{"compound": "Mg2GeSe4", "space_group": "Pnma", "method": "r²SCAN, of the electrons alone, at long wavelengths", "refractive index": 2.447, "refractive index anisotropy (Δn)": 0.201}
{"compound": "SrHgO2", "space_group": "R-3m", "method": "r²SCAN, of the electrons alone, at long wavelengths", "refractive index": 1.880, "refractive index anisotropy (Δn)": 0.274}
{"compound": "NaLi2TaS4", "space_group": "I-42m", "method": "r²SCAN, of the electrons alone, at long wavelengths", "refractive index": 1.979, "refractive index anisotropy (Δn)": 0.057}
{"compound": "NaOH", "space_group": "Cmcm", "method": "r²SCAN, of the electrons alone, at long wavelengths", "refractive index": 1.525, "refractive index anisotropy (Δn)": 0.031, "experimental value": "refractive index = 1.472 (orthorhombic, at 589 nm, greatest principal value)"}
{"compound": "Na3Mg2TaO6", "space_group": "C2/m", "method": "r²SCAN, of the electrons alone, at long wavelengths", "refractive index": 1.788, "refractive index anisotropy (Δn)": 0.124}
{"compound": "MgIn2Se4", "space_group": "P-1", "method": "r²SCAN, of the electrons alone, at long wavelengths", "refractive index": 2.451, "refractive index anisotropy (Δn)": 0.124}
{"compound": "RbVMoO6", "space_group": "Pnma", "method": "r²SCAN, of the electrons alone, at long wavelengths", "refractive index": 1.882, "refractive index anisotropy (Δn)": 0.274}
{"compound": "YAg3(CN)6", "space_group": "R-3m", "method": "r²SCAN, of the electrons alone, at long wavelengths", "refractive index": 1.526, "refractive index anisotropy (Δn)": 0.251}
{"compound": "Th2Si(P2O7)3", "space_group": "P-1", "method": "r²SCAN, of the electrons alone, at long wavelengths", "refractive index": 1.623, "refractive index anisotropy (Δn)": 0.052}
{"compound": "wulfenite (PbMoO4)", "method": "r²SCAN, of the electrons alone, at long wavelengths", "refractive index": 2.242, "refractive index anisotropy (Δn)": 0.094, "experimental value": "refractive index = 2.386 (at 633 nm), size of the birefringence = 0.121 (wulfenite, at 589 nm)"}
{"compound": "ordered Ba0.5Sr0.5TiN2", "space_group": "P4mm", "method": "r²SCAN, of the electrons alone, at long wavelengths", "refractive index": 2.732, "refractive index anisotropy (Δn)": 0.214}
{"compound": "zircon-type HoVO4", "method": "r²SCAN, of the electrons alone, at long wavelengths", "refractive index": 2.000, "refractive index anisotropy (Δn)": 0.190}
{"compound": "hexagonal GaS", "method": "r²SCAN, of the electrons alone, at long wavelengths", "refractive index": 2.355, "refractive index anisotropy (Δn)": 0.408, "experimental value": "refractive index = 2.715 (at 633 nm)"}
{"compound": "SrTh2N2F4", "space_group": "P-3m1", "method": "r²SCAN, of the electrons alone", "refractive index": 1.968, "refractive index anisotropy (Δn)": 0.270}
{"compound": "KVO3", "space_group": "Pbcm", "method": "r²SCAN, of the electrons alone, at long wavelengths", "refractive index": 1.774, "refractive index anisotropy (Δn)": 0.126, "experimental value": "refractive index = 1.842 (at 589 nm, middle principal value), size of the birefringence = 0.142"}
{"compound": "KNbMoO6", "space_group": "Cc", "method": "r²SCAN, of the electrons alone, at long wavelengths", "refractive index": 2.050, "refractive index anisotropy (Δn)": 0.121}